Relaxed structures from a DFT study of amorphous Ru54Al36O10; melt-quenched

They can include metastable forms, forms that only their symmetry keeps from distorting, and reference structures, such as a clean host or a free molecule. Many lattices were held, and may come from another functional. Learned potentials proposed many of the starting structures, and made any amorphous part.

A cell of the glass (50 Al, 14 O and 76 Ru atoms), relaxed in PBEsol with its volume free:
140
Lattice="12.3586 0 0 0 12.3586 0 0 0 12.3586" pbc="T T T"
Ru 11.241 4.23 0.282
Ru 5.71 0.478 0.438
Ru 1.947 0.771 0.41
Al 1.272 5.175 0.415
Al 0.024 8.765 0.544
Al 11.931 11.888 0.539
O 6.145 8.934 0.57
Al 5.209 10.43 0.86
O 8.855 9.615 1.253
Ru 3.676 4.887 1.427
Ru 2.331 7.237 1.538
Al 5.067 7.336 1.542
Al 1.69 10.703 1.508
Ru 12.167 1.861 1.66
Ru 4.326 2.163 1.721
Ru 9.818 0.501 1.841
Al 9.749 2.923 1.814
Ru 9.742 5.478 1.8
Ru 1.906 3.11 1.873
Ru 7.316 2.328 2.049
Al 7.298 8.991 2.026
Ru 3.761 11.97 2.038
Ru 12.092 6.573 2.17
Al 10.204 10.449 2.215
Ru 5.972 4.428 2.288
Ru 9.87 7.887 2.309
Ru 7.395 6.467 2.391
Al 7.417 12.153 2.381
Ru 3.555 9.267 2.571
Ru 0.292 9.106 2.965
Al 11.718 4.168 3.12
Ru 1.7 5.293 3.136
Ru 12.178 11.846 3.095
Al 2.087 1.064 3.179
Ru 5.649 10.677 3.414
Ru 8.386 4.412 3.591
Ru 4.08 6.186 3.559
Ru 3.71 3.616 3.77
Ru 11.239 1.697 4.023
Ru 8.831 2.007 4.03
Ru 5.798 8.12 3.969
Al 5.954 2.536 4.108
Al 2.176 7.779 4.114
Ru 4.467 0.544 4.217
Ru 10.416 6.181 4.178
Al 1.986 10.767 4.232
Ru 9.635 11.905 4.29
Ru 10.379 9.351 4.44
Al 7.825 10.16 4.466
Ru 1.105 3.118 4.606
Ru 6.289 5.483 4.643
Ru 8.383 7.666 4.59
Ru 7.153 0.39 4.953
Al 12.224 7.764 5.088
Ru 3.882 9.377 5.121
Ru 0.926 0.499 5.267
Ru 10.172 3.75 5.416
Al 2.541 5.21 5.503
Ru 0.06 5.317 5.794
Ru 3.017 2.023 5.937
Ru 4.293 7.034 5.907
Ru 7.49 3.053 5.995
Al 8.416 5.497 6.002
Al 5.53 11.074 5.969
Al 4.909 3.869 6.175
Ru 9.535 1.278 6.309
Al 6.657 7.448 6.272
Al 11.05 11.368 6.263
Ru 3.241 11.911 6.359
Ru 5.369 1.345 6.626
Al 11.929 2.12 6.598
Ru 10.413 6.716 6.749
Ru 1.887 7.605 6.69
Al 9.148 8.886 6.716
Ru 0.965 10.543 6.828
O 6.72 10.319 7.093
O 9.492 10.647 7.239
Al 7.93 11.81 7.203
Ru 1.459 3.734 7.369
Al 11.861 8.647 7.534
Al 3.297 9.558 7.522
Ru 6.437 5.206 7.643
Ru 1.586 1.017 7.745
Ru 11.206 4.243 7.816
Ru 3.596 5.309 7.795
Al 8.824 3.649 7.958
Ru 3.673 2.745 8.349
Ru 0.189 6.301 8.272
Ru 6.365 2.782 8.444
O 8.343 8.868 8.491
O 4.778 9.007 8.455
Al 4.333 0.279 8.608
Al 5.105 7.124 8.596
Ru 10.262 1.559 8.664
Al 6.606 9.557 8.725
Al 8.052 7.054 8.84
Al 12.115 10.926 9.01
O 7.877 11.475 9.015
O 10.931 9.366 9.065
Al 9.373 10.347 9.103
Ru 2.312 11.41 9.115
Al 2.452 6.806 9.206
Ru 1.481 8.973 9.18
Ru 0.205 2.614 9.295
O 10.517 11.851 9.361
Ru 9.93 5.764 9.641
O 6.479 7.8 9.584
Ru 2.208 4.348 9.937
Ru 4.937 4.462 9.896
Ru 8.114 2.078 9.976
Al 4.196 9.925 10.05
Al 7.429 4.67 10.143
Al 11.412 7.879 10.054
Ru 2.474 1.517 10.225
O 5.988 10.406 10.175
Al 10.233 3.469 10.286
Al 6.75 12.052 10.391
Ru 5.113 1.69 10.477
Al 12.261 5.183 10.496
Ru 0.292 0.448 10.69
O 9.318 10.304 10.94
O 4.412 8.43 11.102
Al 9.727 12.041 11.088
Ru 1.256 7.305 11.259
Ru 1.211 10.444 11.335
Al 6.194 7.881 11.404
O 7.985 8.01 11.498
Ru 3.734 11.929 11.54
Al 3.612 6.162 11.581
Ru 0.769 2.777 11.752
Al 3.409 3.159 11.898
Ru 10.72 1.712 11.959
Al 9.416 8.89 12
Al 8.472 6.354 12.056
Al 6.119 3.027 12.241
Ru 8.565 3.777 12.185
Ru 10.946 6.9 12.245
Al 3.008 8.95 12.219
Ru 7.993 1.076 12.255
Ru 5.962 5.483 12.329

A cell of the glass (50 Al, 14 O and 76 Ru atoms), relaxed in PBEsol with its volume free:
140
Lattice="12.3969 0 0 0 12.3969 0 0 0 12.3969" pbc="T T T"
Al 5.975 6.359 0.051
Ru 5.144 9.3 0.156
Ru 4.721 12.028 0.275
Ru 8.859 1.839 0.588
Al 10.815 5.637 0.726
Ru 2.334 8.29 0.689
Ru 4.876 4.175 0.83
Ru 0.869 10.39 0.826
Al 11.263 2.92 0.895
Ru 3.032 5.919 0.927
Ru 11.527 0.278 1.017
Al 2.17 0.092 1.103
Ru 6.22 2.076 1.14
Al 7.568 8.098 1.08
Ru 3.358 2.206 1.21
Ru 8.768 10.2 1.183
Al 7.108 12.054 1.427
Ru 1.181 3.951 1.486
Ru 10.509 8.146 1.535
Ru 0.529 6.557 1.57
Al 8.264 3.999 1.687
Ru 4.769 7.717 1.909
Al 3.495 10.27 1.873
Ru 6.737 5.928 2.465
Ru 11.065 10.483 2.47
Al 4.932 0.546 2.614
Ru 0.278 1.942 2.76
Ru 9.909 2.059 2.838
Al 9.114 6.334 2.769
Ru 11.115 4.594 3.021
Al 0.823 9.02 2.977
Ru 0.771 11.803 2.967
Ru 3.241 4.24 3.124
Ru 2.601 7.143 3.131
Al 5.875 3.597 3.174
Al 8.794 11.705 3.287
Ru 7.329 1.49 3.414
Al 2.686 1.659 3.565
Al 7.127 8.209 3.613
O 3.625 10.429 3.648
Ru 0.956 5.362 3.692
Ru 11.388 7.176 3.685
Ru 9.516 8.891 3.822
Al 4.713 6.033 3.951
Ru 11.043 0.135 4.145
Al 4.439 8.94 4.098
Ru 8.697 3.96 4.169
O 6.14 9.588 4.23
O 4.063 0.477 4.267
Al 2.709 11.518 4.725
Ru 11.4 2.758 4.831
Ru 1.499 3.317 5.014
Al 7.165 5.708 5.037
Ru 0.958 7.667 5.146
Ru 0.041 10.458 5.111
Ru 0.77 0.861 5.157
Al 5.626 0.87 5.297
Al 4.047 3.497 5.293
Ru 9.96 5.961 5.319
Ru 9.265 1.506 5.365
O 7.221 7.505 5.36
Ru 9.65 10.793 5.441
Ru 2.522 5.709 5.468
Al 7.124 10.435 5.465
Al 7.078 2.94 5.706
O 5.362 6.032 5.769
O 4.275 8.526 5.834
Ru 12.285 5.09 6.005
Ru 10.888 8.454 6.066
O 5.977 11.689 6.165
O 3.372 10.782 6.317
Al 5.749 7.801 6.457
Al 2.65 9.039 6.545
Ru 10.039 3.736 6.626
Al 8.531 8.052 6.614
Ru 11.357 12.349 6.74
Al 2.57 1.76 6.839
O 6.925 9.215 6.887
Ru 1.633 11.796 7.098
Al 8.326 12.353 7.067
Ru 5.094 2.592 7.191
Ru 0.046 2.705 7.219
Ru 8.026 5.069 7.326
Ru 2.466 4.192 7.396
Al 4.868 5.161 7.392
Al 0.431 7.228 7.503
Al 4.653 11.462 7.466
Al 12.287 10.177 7.68
Ru 10.421 6.085 7.781
Ru 8.088 2.472 7.892
O 5.194 7.204 8.049
Ru 9.708 10.257 7.968
Al 10.238 1.33 8.367
O 2.902 8.792 8.358
O 5.262 10.112 8.498
Ru 0.395 5.023 8.648
Al 7.093 9.898 8.634
Ru 3.549 0.813 8.84
O 0.377 8.686 8.808
Al 0.41 0.598 8.87
Al 6.064 1.117 8.938
Ru 8.621 7.579 9.089
Al 10.927 8.449 9.103
Ru 10.788 3.561 9.244
Ru 6.341 3.936 9.162
Al 4.542 8.628 9.189
Al 3.752 3.252 9.288
Al 6.368 6.483 9.31
Al 2.722 5.693 9.438
Al 2.238 11.101 9.394
Ru 8.13 12.234 9.506
Ru 1.18 2.773 9.659
Al 8.584 5.028 9.766
Al 1.913 8.408 9.936
Ru 10.775 11.598 9.868
Al 8.625 2.241 10.272
Al 11.067 5.907 10.27
Ru 8.965 9.934 10.437
O 11.262 7.655 10.728
Ru 4.783 5.018 10.824
Ru 11.226 1.563 10.959
Ru 6.807 8.303 10.962
Ru 2.881 0.571 11.063
Ru 3.946 7.441 11.242
Ru 0.471 11.939 11.297
Al 6.767 0.897 11.448
Ru 4.757 2.353 11.381
Ru 0.092 4.197 11.369
Ru 1.45 6.356 11.421
Al 6.879 10.76 11.484
Al 9.575 7.975 11.628
Ru 2.939 10.395 11.631
Ru 7.064 3.731 11.722
Ru 2.633 3.892 11.724
Ru 9.779 3.928 11.657
Ru 9.204 12.163 11.885
Al 12.319 8.236 12.138
Ru 1.046 1.919 12.165
Ru 10.897 10.354 12.257
Ru 8.433 5.984 12.376

A cell of the glass (50 Al, 14 O and 76 Ru atoms), relaxed in PBEsol with its volume free:
140
Lattice="12.484 0 0 0 12.484 0 0 0 12.484" pbc="T T T"
Ru 0.773 3.157 0.231
Ru 3.527 9.366 0.206
Al 9.404 3.188 0.303
O 8.819 4.896 0.447
Ru 11.708 7.336 0.495
Ru 6.928 1.129 0.667
Al 5.235 5.01 0.752
Al 3.134 6.937 0.848
Ru 2.467 1.31 0.889
Al 1.127 8.986 0.889
Ru 9.633 10.885 0.886
Ru 12.417 11.465 0.907
Ru 4.925 12.116 0.905
Al 5.787 9.719 1.133
Ru 9.347 0.78 1.324
Ru 1.03 5.699 1.298
Ru 4.799 2.34 1.362
Al 2.966 4.015 1.433
Ru 2.435 11.212 1.438
Ru 11.812 1.594 1.525
Al 8.226 8.08 1.673
Al 11.587 4.249 1.798
Ru 5.286 7.286 1.932
Ru 11.151 9.241 1.908
Ru 7.336 11.395 2.05
Al 8.498 4.896 2.215
Al 7.203 2.726 2.593
O 8.866 6.62 2.709
Ru 0.976 0.249 2.858
Ru 9.84 2.915 2.903
Ru 3.485 0.528 2.954
Ru 1.489 2.842 2.977
Al 10.729 6.926 2.995
Al 10.974 11.845 3.021
Ru 6.015 0.656 3.07
Ru 5.868 4.751 3.113
Ru 0.803 10.177 3.113
Ru 3.247 5.892 3.209
Al 0.999 7.578 3.215
Ru 3.155 8.832 3.15
Ru 9.027 10.037 3.245
Ru 6.656 9.112 3.328
Al 4.755 10.798 3.464
Al 8.569 0.576 3.776
Al 4.194 2.858 3.791
Al 0.862 5.132 3.82
Al 7.274 6.652 3.925
Al 11.986 1.794 4.254
Ru 4.94 7.255 4.576
Al 11.322 9.221 4.551
Al 8.054 3.997 4.788
Ru 2.655 11.156 4.849
Al 10.905 4.441 4.852
Ru 6.913 11.414 4.855
Ru 12.01 6.735 5.124
Ru 0.035 11.703 5.068
Ru 4.696 0.545 5.2
Ru 2.029 1.24 5.189
Ru 6.751 2.003 5.206
Al 4.57 4.912 5.298
O 8.167 5.716 5.266
Ru 9.818 11.289 5.257
Ru 9.764 2.195 5.381
Ru 2.182 3.767 5.379
Ru 1.277 9.011 5.402
Ru 2.279 6.625 5.681
Al 6.532 8.93 5.809
Ru 3.755 8.936 5.931
O 8.102 8.132 6.343
Ru 4.879 10.905 6.421
Ru 4.329 2.654 6.465
Al 9.464 9.227 6.473
Al 8.249 0.527 6.585
Ru 12.224 2.721 6.59
Al 8.007 6.468 6.83
Ru 0.723 5.033 6.944
Ru 10.793 0.434 7.023
Ru 11.774 10.333 7.107
Ru 3.237 0.172 7.183
Ru 0.742 0.291 7.199
Al 4.929 6.901 7.201
Al 10.986 5.944 7.268
Ru 0.269 7.701 7.42
Ru 5.881 0.735 7.542
Ru 7.157 10.804 7.475
Al 1.922 10.471 7.589
Ru 2.021 2.462 7.703
Al 9.927 2.769 7.845
Al 3.068 4.763 7.758
O 6.577 6.249 7.773
O 9.356 6.151 7.844
Al 6.76 2.968 7.929
Ru 2.65 8.062 8.025
O 8.405 3.704 8.167
Ru 9.421 11.096 8.159
Ru 5.122 9.27 8.424
O 4.426 5.607 8.561
Ru 12.22 1.651 8.993
Al 4.61 11.606 9.044
Al 4.182 1.916 9.085
Ru 11.71 4.216 9.076
Al 10.588 9.168 9.133
Al 9.289 4.956 9.221
Al 7.489 0.105 9.336
Ru 1.187 5.881 9.298
O 6.135 3.774 9.446
Al 6.218 5.562 9.4
Ru 0.599 9.134 9.447
Ru 1.907 0.265 9.457
Ru 9.943 0.733 9.49
Ru 12.073 11.531 9.561
Al 7.324 9.741 9.739
Al 3.613 6.59 9.932
O 9.948 7.632 9.967
Al 1.523 3.198 10.054
O 7.945 5.678 10.131
Al 3.096 9.327 10.17
Al 11.684 7.163 10.291
O 5.398 6.746 10.489
Ru 9.397 10.842 10.729
Ru 5.696 0.635 10.926
Al 6.165 3.058 11.148
Ru 5.329 10.348 11.097
Ru 11.232 2.725 11.168
Ru 8.503 1.424 11.305
Ru 12.458 5.137 11.431
Ru 1.366 10.805 11.351
Ru 0.691 0.904 11.523
Ru 3.536 2.61 11.5
Ru 1.519 7.435 11.475
Al 3.374 12.266 11.462
Ru 2.497 4.958 11.593
Al 9.531 8.378 11.595
Ru 11.567 9.795 11.7
Al 10.846 0.184 11.79
O 6.371 4.703 11.908
Al 7.78 5.792 11.868
Al 5.42 7.87 11.85
Ru 7.372 11.388 11.935
O 8.165 7.48 12.384
